Relaxed structures from a DFT study of interstitial H near the interface of amorphous La2O3 on amorphous SiO2

They can include metastable forms and reference structures, such as a clean host or a free molecule. Learned potentials proposed many of the starting structures, and made any amorphous part.

A periodic cell (HLa72O248Si70, net moment 1 μB), relaxed in HSE06:
391
Lattice="11 11 0 -11 11 0 0 0 26.0342" pbc="T T T"
O 1.283 5.521 0.024
La -5.942 10.451 0.041
Si 1.442 14.897 0.034
La 4.869 10.495 0.115
O 4.672 16.767 0.066
Si 1.276 3.948 0.203
O -5.262 8.131 0.247
O 0.931 8.253 0.243
O 5.612 8.143 0.263
O 0.947 19.187 0.336
La 1.344 11.86 0.432
La -9.608 11.869 0.473
O -3.537 10.735 0.577
O 7.412 10.916 0.585
La -2.335 3.092 0.77
O -1.017 11.468 0.802
O 9.991 11.462 0.839
La -2.151 13.991 0.791
O 0.152 14.31 0.808
O 2.673 3.407 0.904
La -0.736 6.601 0.906
O 2.755 14.343 0.869
La -0.647 17.412 0.896
O -7.83 10.577 1.027
O 0.069 3.333 1.094
O 2.959 10.365 1.098
La 2.755 7.195 1.371
La 2.836 18.037 1.36
O 6.154 14.25 1.5
O -5.336 14.501 1.72
O -2.27 5.109 2.127
O -2.145 15.863 2.255
O -5.477 10.666 2.444
O 5.309 10.736 2.417
O -1.685 18.977 2.432
La 7.248 9.118 2.455
O 0.744 6.188 2.638
O -1.391 8.508 2.587
La -3.694 9.042 2.603
O 0.966 17.134 2.581
La -4.452 16.584 2.734
La -4.615 5.319 2.782
O 1.194 11.959 2.784
O -2.489 13.043 2.832
O 4.229 6.073 2.893
O -9.638 11.713 2.926
O 8.681 13.182 2.899
O 4.023 16.696 2.93
La 3.137 4.088 3.277
O -8.039 8.357 3.271
La -0.909 11.075 3.263
La 10.127 11.161 3.303
O 2.571 8.35 3.366
La -7.681 10.569 3.38
La -4.733 12.77 3.367
La 2.519 14.973 3.375
La 3.05 10.649 3.489
La 6.5 12.582 3.458
La -0.844 4.068 3.884
O -4.63 7.472 4.029
O 6.453 7.654 4.044
O 7.922 10.517 4.117
La 0.327 7.738 4.251
O -7.054 13.239 4.315
La -0.148 18.361 4.261
La -1.689 14.877 4.396
O 6.438 14.899 4.417
O -4.188 15.212 4.428
O -2.965 10.119 4.556
O 3.336 13.129 4.558
O 1.347 3.865 4.68
La -7.079 7.14 4.95
O 0.687 10.123 4.903
O 0.74 14.893 4.915
O -0.555 1.789 4.971
La 4.127 7.454 5.022
O -0.934 12.671 5.001
O -0.332 20.517 5.03
La 1.682 1.711 5.51
O -0.846 5.714 5.535
O 3.79 5.148 5.602
O -4.425 12.703 5.601
La 1.236 12.675 5.621
O 3.47 15.955 5.594
O -1.662 17.068 5.63
O 3.627 9.944 5.826
O -8.105 10.586 5.848
O 6.338 12.391 5.789
O 1.618 18.325 5.974
O 1.842 7.462 6.114
La -3.69 8.404 6.132
La 7.701 8.368 6.087
La 5.165 14.419 6.24
La -5.589 14.606 6.243
La 8.642 12.014 6.308
La -2.528 11.852 6.431
La 1.606 5.209 6.737
O 5.623 7.952 6.946
O -5.86 8.105 6.875
La 1.522 16.136 6.902
La 1.192 20.476 6.91
La 1.601 9.612 7.068
O 1.732 2.764 7.55
O 7.622 10.3 7.48
La 5.161 10.564 7.498
O -2.225 14.045 7.538
O -2.177 2.979 7.599
O -3.737 10.229 7.627
La -2.064 5.483 7.713
O 1.479 13.705 7.681
O -2.315 7.767 7.836
La -6.244 10.365 7.806
O -0.457 10.88 7.761
O 10.613 11.259 7.794
O -4.71 4.885 7.943
La -2.245 16.583 7.978
O -2.163 18.854 8.103
O -5.926 12.893 8.228
O -4.669 15.818 8.155
O 5.126 12.974 8.302
O 0.023 5.077 8.526
O -8.308 9.758 8.607
O 3.002 10.83 8.595
O -0.067 16.149 8.679
O 3.024 5.245 8.827
O 2.918 16.476 8.796
La -0.269 2.536 8.959
La -6.112 6.679 9.041
La 4.918 6.695 9.018
La -1.866 9.718 9.116
La -0.449 13.745 9.137
La 9.354 9.862 9.216
La -3.95 13.773 9.244
La 7.088 13.955 9.222
La -7.746 13.829 9.325
La 3.11 13.245 9.353
H 0.596 8.437 9.797
O -5.841 9.063 9.776
O 5.133 9.071 9.76
O -2.137 12.247 9.988
O -2.525 4.651 10.078
O 8.989 12.352 10.076
O -2.398 15.337 10.197
La 1.275 5.843 10.399
O -0.112 8.352 10.484
La 1.345 16.782 10.509
O 1.204 3.525 10.625
O 0.218 19.861 10.61
La 3.066 9.752 10.747
O 1.218 14.424 10.7
O -8.396 12.097 10.819
La -8.382 9.681 10.852
O 6.215 6.499 11.084
O 3.258 7.146 11.118
O -4.898 6.577 11.166
O 2.696 11.988 11.192
O 3.18 18.176 11.182
O 8.48 9.806 11.429
O 4.129 14.663 11.433
O -2.521 9.767 11.463
O 6.54 13.341 11.503
O -6.812 14.712 11.483
O -4.484 13.261 11.561
La -4.703 8.85 11.701
La 6.439 8.753 11.66
La -2.967 5.35 12.088
La -2.941 16.262 12.139
La -2.426 12.102 12.203
La 8.551 12.151 12.221
Si 5.374 14.102 12.316
O 4.949 10.444 12.382
Si -5.609 14.074 12.382
La 2.011 2.478 12.487
O -6.25 10.449 12.486
O -0.37 6.221 12.631
La 2.044 13.523 12.645
O -0.336 17.215 12.619
La -0.706 19.754 12.673
La 4.28 6.008 12.753
La -0.797 8.698 12.753
La 4.292 17.052 12.804
O 1.532 9.578 12.967
O 0.011 12.421 13.005
O 0.035 1.46 13.063
O 1.911 4.976 13.107
O -9.478 9.704 13.137
O -4.976 15.344 13.144
O 5.978 15.381 13.093
O -2.164 3.37 13.22
O 1.932 16.011 13.153
O 4.658 13.012 13.344
O -2.18 14.29 13.307
O -2.793 18.547 13.342
O -2.83 7.605 13.429
O -6.422 13.02 13.366
Si 4.775 11.405 13.641
Si -6.308 11.422 13.738
Si 0.565 5.566 13.781
Si 0.568 16.59 13.808
O 5.717 7.61 13.861
O -5.34 7.699 13.911
O -1.485 10.652 14.03
O 9.512 10.681 14.015
O 3.339 11.128 14.347
Si 2.071 10.102 14.377
Si -0.369 11.738 14.432
Si -0.411 0.781 14.472
Si 7.159 7.676 14.579
Si -3.906 7.753 14.639
Si -8.98 10.197 14.571
O -7.696 11.201 14.553
O -4.947 11.304 14.647
O 6.096 11.261 14.602
Si -1.559 3.489 14.699
O -0.249 4.468 14.67
O -0.233 15.453 14.66
O 0.984 6.776 14.848
Si -1.513 14.433 14.756
O 0.954 17.796 14.888
O 0.915 10.999 15.134
O 2.579 8.815 15.244
O -1.102 2.039 15.295
O -10.159 11.091 15.278
O -0.972 12.995 15.318
O 3.543 6.258 15.379
O -8.525 8.88 15.418
O 7.362 9.078 15.385
O 3.512 17.34 15.415
O -3.697 9.146 15.465
O -2.735 4.118 15.649
O -3.625 6.596 15.742
Si 2.266 7.301 15.67
O -3.52 17.52 15.682
Si 2.208 18.336 15.748
O -2.651 15.041 15.768
Si -4.319 10.544 15.941
Si 6.727 10.467 15.872
O -5.302 15.725 16.197
O 5.627 15.744 16.17
Si -3.775 5.127 16.358
Si -3.706 16.097 16.399
Si 4.277 5.373 16.587
O 7.834 11.368 16.64
Si 4.221 16.404 16.595
O -3.191 11.456 16.671
O 5.507 10.195 16.897
O 3.185 4.248 16.988
O -5.525 10.322 16.995
O 3.091 15.299 16.953
O 2.112 7.32 17.282
O 2.067 18.275 17.364
O 1.022 2.834 17.718
O 4.501 6.417 17.802
O 0.913 13.945 17.764
O 4.47 17.394 17.849
O -3.408 5.138 17.947
Si 8.311 12.126 17.979
Si -2.738 12.175 18.041
O -3.387 16.161 18.004
O -1.082 1.306 18.084
O 7.601 13.572 18.144
Si 2.413 3.496 18.192
O -1.134 12.364 18.171
O -3.461 13.608 18.243
Si 2.353 14.543 18.179
Si 3.344 7.428 18.342
Si 5.2 9.866 18.436
Si 3.322 18.412 18.398
O -7.109 8.899 18.487
O 3.916 8.909 18.49
Si -5.843 9.883 18.507
O 3.359 13.353 18.585
Si -0.226 2.53 18.708
O -7.586 13.342 18.701
O -1.197 3.828 18.797
Si -2.816 3.923 18.834
Si -0.269 13.574 18.815
O -1.278 14.828 19.042
Si -2.897 14.949 18.965
O -4.528 9.137 19.138
O 6.505 9.145 19.111
O 4.837 11.235 19.219
O -3.196 11.332 19.325
O 7.869 11.323 19.294
O 1.962 4.52 19.373
O -6.229 11.182 19.393
O 1.989 15.543 19.406
Si 3.772 12.312 19.745
O 2.851 6.938 19.77
Si -7.271 12.299 19.89
O 2.877 17.944 19.851
Si -3.413 9.918 20.025
Si 7.614 9.925 20.01
O 0.329 2.189 20.198
O -1.954 9.233 20.215
O 9.053 9.212 20.246
O 0.404 13.185 20.244
O 2.457 11.533 20.266
O -3.266 4.055 20.375
O -8.618 11.568 20.395
Si 2.516 5.544 20.49
O -3.467 15.071 20.479
Si 2.51 16.546 20.556
O 4.43 13.203 20.927
O 3.871 4.852 21.028
Si 1.027 1.067 21.143
O 0.341 8.226 21.143
Si 1.141 12.008 21.089
O -6.645 13.184 21.099
O 3.831 15.841 21.143
O 0.069 10.816 21.153
O 0.364 19.268 21.21
O -0.022 21.855 21.236
Si -0.728 9.427 21.283
Si -0.752 20.428 21.343
O -4.134 10.186 21.439
O 6.887 10.216 21.412
O 1.511 5.963 21.697
O 1.47 16.963 21.735
Si 4.45 14.535 21.835
Si -6.681 14.585 21.903
Si -3.477 3.838 21.951
Si -3.642 14.867 22.069
Si 1.365 7.521 22.186
O 2.884 8.14 22.169
O 5.94 14.894 22.274
Si 1.347 18.515 22.257
O 2.883 19.086 22.264
O 1.702 12.528 22.518
O 8.066 13.39 22.465
O -5.215 14.884 22.484
O 1.483 1.673 22.575
O -3.071 13.441 22.61
O -1.435 9.431 22.721
O -2.794 5.023 22.79
O -1.468 20.363 22.774
Si -4.674 10.087 22.919
Si 6.312 10.166 22.885
O -2.964 16.084 22.866
O 4.754 9.768 23.006
O -6.216 9.658 23.124
O 3.319 3.495 23.174
O 3.626 14.255 23.2
Si 3.882 8.449 23.384
Si -7.117 8.348 23.486
O 6.399 11.621 23.58
O 0.85 7.816 23.682
O -4.636 11.532 23.653
Si 2.324 2.336 23.802
O 4.927 7.285 23.767
O -3.788 9.028 23.751
O 7.145 9.102 23.767
Si 2.539 13.152 23.763
O 0.823 18.796 23.755
O -6.099 7.16 23.854
Si -2.199 8.716 23.919
Si 7.586 12.714 23.869
O -1.939 7.147 23.978
Si 8.714 8.749 23.991
Si -3.497 12.668 23.981
O -2.095 18.17 24.141
Si -2.626 5.696 24.25
Si -2.793 16.719 24.345
O -2.211 11.878 24.59
O 8.82 11.938 24.589
O 3.041 8.747 24.748
O 0.958 10.394 24.669
O 1.465 13.993 24.654
O 1.242 3.063 24.794
O -7.955 8.657 24.845
O -10.002 10.351 24.784
O 3.412 12.291 24.815
O -7.7 12.496 24.768
Si 1.342 8.883 24.866
O 7.008 13.801 24.876
O -4.058 6.015 24.967
Si 1.346 19.829 24.96
O -4.089 13.633 25.105
O -4.239 16.965 25.078
O -1.729 4.929 25.299
Si -5.413 6.839 25.319
Si 5.423 6.891 25.286
O -1.738 9.325 25.338
O -1.883 15.907 25.347
O 9.173 9.395 25.387
La 4.888 14.491 25.734
La -6.24 14.588 25.715
O 4.363 5.868 25.923
Si -2.122 10.825 25.872
Si 8.848 10.915 25.895
O 1.455 16.468 25.893

A periodic cell (HLa72O248Si70, charge -1), relaxed in HSE06:
391
Lattice="11 11 0 -11 11 0 0 0 26.0342" pbc="T T T"
Si 1.346 3.886 0.066
La -6.129 10.432 0.11
La 4.883 10.428 0.115
Si 1.351 14.863 0.07
O -5.35 8.096 0.263
O 5.675 8.098 0.262
O 0.963 8.183 0.328
O 0.969 19.156 0.326
La -9.691 11.873 0.472
La 1.303 11.859 0.502
O -3.617 10.786 0.595
O 7.389 10.813 0.595
La -2.298 3.011 0.78
O 2.701 3.341 0.847
O 9.954 11.404 0.839
La -2.303 14.003 0.798
O 0.092 3.251 0.86
La -0.69 6.461 0.92
O -1.053 11.39 0.857
O 0.089 14.234 0.858
O 2.699 14.32 0.863
La -0.68 17.434 0.923
O -8.019 10.478 1.104
O 2.998 10.483 1.122
La 2.794 7.014 1.406
La 2.808 17.978 1.399
O -4.922 14.289 1.55
O 6.122 14.276 1.539
O -2.206 4.946 2.206
O -2.211 15.937 2.219
O -5.655 10.575 2.448
O -1.541 8.195 2.538
La -3.787 8.976 2.498
La 7.252 8.979 2.502
O 5.372 10.566 2.454
O -1.524 19.179 2.524
O 0.9 6.144 2.591
O 0.917 17.114 2.591
La -4.533 5.321 2.796
O -2.437 13.04 2.85
La -4.536 16.335 2.784
O 4.095 5.702 2.923
O -9.726 11.934 2.927
O 8.607 13.048 2.851
O 4.096 16.66 2.922
O 1.266 11.916 2.966
La 2.715 3.814 3.345
La -0.993 11.053 3.328
La 10.061 11.058 3.307
O -8.185 8.271 3.364
O 2.799 8.305 3.376
La -4.683 12.542 3.427
La 6.354 12.536 3.4
La 2.692 14.79 3.37
La -7.918 10.583 3.481
La 3.117 10.616 3.497
O -4.648 7.467 4.02
O 6.37 7.487 4.026
O -6.944 13.22 4.107
O 4.104 13.214 4.076
La -1.427 3.873 4.25
La 0.113 7.539 4.226
La 0.137 18.521 4.215
O -3.115 10.213 4.34
La -1.474 14.869 4.3
O 7.946 10.208 4.359
O -4.064 15.114 4.546
O -4.025 4.102 4.556
O 0.386 20.786 4.803
O 0.971 3.644 4.875
La 3.996 7.12 4.944
O 0.299 9.785 4.871
O 0.932 14.622 4.889
La -7.001 7.088 4.952
O -0.903 1.621 5.066
O -0.986 12.615 5.071
O 3.544 4.898 5.592
O -1.011 5.78 5.635
O 3.542 15.86 5.592
O -1.018 16.802 5.637
O -4.63 12.503 5.721
O 6.404 12.472 5.693
La 1.226 1.519 5.799
La 1.141 12.471 5.817
O 1.779 7.32 6.039
O -8.025 10.728 5.989
O 2.958 10.712 6
O 1.781 18.303 6.038
La -3.642 8.547 6.091
La 7.353 8.53 6.095
La -5.671 14.509 6.181
La 5.34 14.463 6.155
La 8.465 11.984 6.532
La -2.592 12.022 6.599
La 1.419 5.114 6.754
La 1.405 16.092 6.758
O -5.815 8.155 6.866
O 5.193 8.197 6.853
La 1.32 9.391 7.02
La 1.317 20.396 6.999
O -2.268 14.182 7.488
O -2.282 3.118 7.573
O -3.741 10.257 7.584
O 7.307 10.289 7.629
O 10.55 10.952 7.644
O -0.355 11.167 7.64
O 1.421 2.771 7.742
La -6.191 10.53 7.718
La 4.821 10.521 7.738
O 1.462 13.757 7.725
La -2.195 5.654 7.764
O -2.127 7.95 7.754
La -2.191 16.577 7.796
O -2.239 18.89 7.808
O -4.756 16.002 8.039
O -4.736 4.971 8.062
O -6.05 13.038 8.246
O 5.025 13.04 8.235
O -0.095 5.268 8.6
O -0.082 16.231 8.607
O 2.78 9.81 8.67
O -8.247 9.861 8.665
O 2.903 5.415 8.823
O 2.899 16.404 8.83
La -6.192 6.803 9.04
La 4.824 6.8 9.038
La -0.474 2.919 9.239
La 9.277 9.73 9.155
La -1.627 9.864 9.162
La -0.454 13.697 9.154
La 6.997 14.002 9.235
La -4.056 13.98 9.266
La 3.169 13.96 9.335
La -7.87 13.96 9.361
O -2.462 12.309 9.621
O -5.869 9.162 9.817
O 5.174 9.166 9.816
O 8.884 12.373 9.995
O -2.413 4.536 10.132
O -2.395 15.419 10.181
La 1.176 6.137 10.435
La 1.153 17.028 10.432
O 0.057 8.426 10.473
O 0.002 19.479 10.501
O 1.16 3.705 10.74
H -0.289 11.589 10.695
O 1.157 14.624 10.677
La -8.13 9.813 10.877
La 2.861 9.868 10.887
O -8.367 12.223 10.889
O 2.815 12.228 10.867
O -4.859 6.61 11.098
O 6.146 6.568 11.098
O 3.212 7.267 11.13
O 3.182 18.259 11.109
O 8.458 9.825 11.412
O -2.512 9.853 11.364
O 6.532 13.41 11.542
O -6.773 14.773 11.48
O 4.201 14.841 11.48
O -4.406 13.388 11.58
La 6.356 8.841 11.693
La -4.614 8.896 11.664
La -2.207 12.195 11.98
La -2.963 5.376 12.11
La -2.952 16.304 12.134
La 8.53 12.155 12.171
Si -5.569 14.142 12.395
Si 5.397 14.187 12.379
O -6.188 10.5 12.453
O 4.833 10.509 12.488
La 2.05 13.585 12.514
La 2.022 2.59 12.554
O -0.292 6.278 12.642
La -0.713 8.791 12.588
O -0.338 17.225 12.649
La -0.746 19.725 12.629
La 4.267 17.112 12.746
La 4.273 6.069 12.755
O 0.039 1.482 12.995
O -9.474 9.687 13.042
O 1.531 9.733 13.056
O -2.152 3.386 13.214
O 1.979 5.046 13.226
O 0.137 12.623 13.201
O -4.985 15.424 13.182
O 6.018 15.454 13.159
O 1.954 16.039 13.189
O -2.788 7.616 13.339
O -2.13 14.338 13.25
O -6.378 13.067 13.361
O 4.616 13.101 13.357
O -2.81 18.57 13.371
Si -6.282 11.467 13.712
Si 4.704 11.501 13.725
Si 0.6 5.631 13.829
Si 0.58 16.596 13.831
O -5.291 7.7 13.861
O 5.687 7.662 13.88
O -1.482 10.796 13.892
O 9.495 10.717 13.954
Si -0.406 0.795 14.402
O -7.717 11.233 14.446
Si -8.977 10.196 14.474
Si 2.014 10.218 14.502
O 3.264 11.275 14.46
Si -0.407 11.831 14.496
Si 7.129 7.736 14.592
Si -3.845 7.75 14.568
Si -1.535 3.503 14.689
O -0.242 4.505 14.662
O -4.971 11.312 14.67
O 6.029 11.373 14.679
Si -1.535 14.48 14.732
O -0.239 15.485 14.699
O 0.977 6.832 14.918
O 0.966 17.816 14.901
O -10.161 11.074 15.191
O -1.053 2.052 15.262
O -8.489 8.897 15.334
O 2.541 8.909 15.326
O 7.331 9.17 15.343
O 0.806 11.022 15.265
O 3.547 6.368 15.427
O -3.627 9.15 15.374
O -1.097 13.046 15.385
O 3.539 17.361 15.411
O -2.705 4.104 15.666
O -3.556 6.592 15.678
Si 2.253 7.382 15.731
O -2.711 15.14 15.667
O -3.579 17.625 15.746
Si 2.236 18.364 15.725
Si -4.295 10.507 15.902
Si 6.685 10.525 15.899
O -5.332 15.782 16.21
O 5.667 15.779 16.185
Si -3.731 5.146 16.351
Si -3.733 16.159 16.381
Si 4.255 5.437 16.608
Si 4.251 16.426 16.59
O -3.18 11.398 16.673
O 7.803 11.402 16.68
O -5.497 10.189 16.938
O 5.476 10.199 16.923
O 3.138 4.321 16.976
O 3.136 15.308 16.958
O 2.105 7.372 17.347
O 2.097 18.343 17.342
O 0.997 2.883 17.73
O 1.003 13.859 17.739
O 4.485 17.419 17.846
O -3.365 5.166 17.947
O 4.487 6.432 17.863
Si -2.693 12.145 18.012
Si 8.299 12.157 18.012
O -3.359 16.16 17.974
O -1.092 1.339 18.098
O -1.085 12.31 18.143
Si 2.402 3.534 18.181
O -3.393 13.594 18.17
O 7.59 13.602 18.175
Si 2.404 14.529 18.173
Si 3.335 7.442 18.411
Si 3.333 18.428 18.399
O -7.085 8.905 18.547
Si -5.8 9.86 18.476
Si 5.204 9.872 18.469
O 3.923 8.916 18.574
O -7.574 13.369 18.618
O 3.44 13.381 18.624
Si -0.226 2.546 18.743
Si -0.216 13.53 18.76
O -1.208 3.832 18.892
Si -2.828 3.949 18.872
O -1.196 14.818 18.903
Si -2.816 14.935 18.883
O -4.486 9.138 19.132
O 6.534 9.158 19.098
O -6.16 11.223 19.27
O 4.86 11.238 19.264
O -3.151 11.338 19.321
O 7.878 11.352 19.335
O 1.978 4.519 19.405
O 1.976 15.526 19.385
O 2.842 6.933 19.834
Si -7.222 12.31 19.783
Si 3.791 12.316 19.783
O 2.857 17.926 19.83
Si -3.388 9.931 20.029
Si 7.621 9.936 20.02
O 0.373 2.165 20.207
O -1.942 9.228 20.25
O 9.061 9.225 20.246
O 0.393 13.166 20.226
O -8.559 11.548 20.272
O 2.456 11.545 20.265
O -3.326 4.068 20.404
O -3.318 15.04 20.415
Si 2.51 5.531 20.545
Si 2.504 16.527 20.537
O -6.587 13.182 20.992
O 4.423 13.178 21
O 3.852 4.835 21.101
Si -9.885 12.016 21.088
Si 1.134 12.005 21.091
O 3.831 15.82 21.11
O 0.323 8.202 21.215
O 0.083 10.796 21.177
O 0.331 19.213 21.211
O 0.065 21.807 21.185
Si -0.73 9.419 21.332
Si -0.732 20.42 21.334
O -4.127 10.208 21.427
O 6.863 10.193 21.412
O 1.493 5.938 21.747
O 1.48 16.938 21.732
Si -6.586 14.54 21.863
Si 4.413 14.535 21.872
Si -3.523 3.829 21.984
Si -3.521 14.812 21.996
O 2.861 8.108 22.233
O 2.863 19.097 22.23
Si 1.343 7.491 22.257
O -5.101 14.873 22.344
O 5.898 14.888 22.337
Si 1.342 18.489 22.253
O 1.674 12.531 22.524
O -9.352 12.558 22.517
O -2.985 13.361 22.512
O 8.017 13.376 22.494
O -2.834 5.012 22.817
O -1.443 9.437 22.769
O -2.833 16 22.825
O -1.448 20.42 22.768
Si -4.687 10.106 22.903
Si 6.309 10.114 22.892
O -6.238 9.69 23.05
O 4.757 9.703 23.048
O -7.47 14.321 23.2
O 3.545 14.301 23.216
Si -7.13 8.387 23.441
Si 3.869 8.398 23.442
O -4.624 11.55 23.623
O 6.38 11.564 23.597
O -3.826 9.025 23.732
O 7.166 9.038 23.732
O -6.114 7.199 23.812
O 4.888 7.212 23.813
O 0.842 7.786 23.758
Si -8.531 13.192 23.773
Si 2.485 13.166 23.786
O 0.839 18.774 23.754
Si -2.244 8.715 23.943
Si -3.451 12.659 23.913
Si 7.551 12.671 23.893
Si -2.256 19.715 23.947
O -1.989 7.142 23.99
O -2.017 18.14 24.009
Si -2.686 5.699 24.274
Si -2.7 16.689 24.283
O -2.215 11.868 24.617
O 8.785 11.878 24.601
O 1.374 3 24.669
O 1.385 13.969 24.678
O -7.954 8.713 24.808
O 3.048 8.722 24.812
O -10.058 10.332 24.774
O 0.95 10.35 24.774
O -7.639 12.328 24.799
O 3.383 12.311 24.815
O -4.031 13.722 24.941
O 6.971 13.734 24.921
O -4.123 6.012 24.983
Si 1.344 8.84 24.956
O -4.15 16.977 24.978
Si 1.343 19.824 24.958
O -1.802 4.924 25.328
Si -5.492 6.833 25.293
Si 5.501 6.836 25.294
O -1.814 15.92 25.339
O -1.828 9.312 25.379
O 9.162 9.322 25.377
La -6.154 14.494 25.746
La 4.847 14.472 25.759
O 1.35 5.461 25.95
Si -2.182 10.822 25.91
Si 8.819 10.838 25.898
O 1.359 16.436 25.943
O 4.527 5.772 26.006
O 4.55 16.75 26.001
